With r2SCAN, we obtain for L12 Sc$_{3}$In a heat of formation of -0.36 eV/atom.

With r2SCAN+rVV10, we obtain for SrCu$_{2}$GeSe$_{4}$ (space group #40) a theoretical VBM–CBM gap of 0.91 eV.